[r2SCAN+rVV10] potassium fluoride KF2 in C2/m, monoclinic: minimum optical vibrational frequency = 105 cm⁻¹, max. Gamma-point phonon frequency (incl. LO/TO splitting) = 598 cm⁻¹, total hyperbolic bandwidth = 312 cm⁻¹
[r2SCAN+rVV10] K3SbSe4 in I-43m: minimum optical vibrational frequency = 58 cm⁻¹, max. Gamma-point phonon frequency (incl. LO/TO splitting) = 253 cm⁻¹, frequency of K vibrating in phase with its periodic images = 118 cm⁻¹
[r2SCAN+rVV10] lithium thallium chloride Li3TlCl6 in C2, monoclinic: minimum optical vibrational frequency = 73 cm⁻¹, max. Gamma-point phonon frequency (incl. LO/TO splitting) = 358 cm⁻¹, total hyperbolic bandwidth = 155 cm⁻¹, lowest polar transverse optical phonon frequency ωTO = 80 cm⁻¹
[r2SCAN+rVV10] NaBePdBr5 in Pm: minimum optical vibrational frequency = 27 cm⁻¹, max. Gamma-point phonon frequency (incl. LO/TO splitting) = 580 cm⁻¹, total hyperbolic bandwidth = 126 cm⁻¹, lowest polar transverse optical phonon frequency ωTO = 146 cm⁻¹
[DFT (r2SCAN)] antifluorite ORb2 in Fm-3m, cubic: minimum optical vibrational frequency = 109 cm⁻¹, negative-permittivity bandwidth in the 30–330 cm⁻¹ range = 125 cm⁻¹
[r2SCAN+rVV10] CaNO2Ta in P2_12_12_1, orthorhombic: minimum optical vibrational frequency = 76 cm⁻¹, max. Gamma-point phonon frequency (incl. LO/TO splitting) = 1009 cm⁻¹, total hyperbolic bandwidth = 648 cm⁻¹, lowest polar transverse optical phonon frequency ωTO = 101 cm⁻¹
[DFT (r2SCAN)] GdReMnH7 in R3m: minimum optical vibrational frequency = -262 cm⁻¹, maximum phonon frequency ω_max at the Gamma point (no NAC) = 1850 cm⁻¹
[r2SCAN+rVV10] TiTaO4I in Pmm2: minimum optical vibrational frequency = -212 cm⁻¹, max. Gamma-point phonon frequency (incl. LO/TO splitting) = 875 cm⁻¹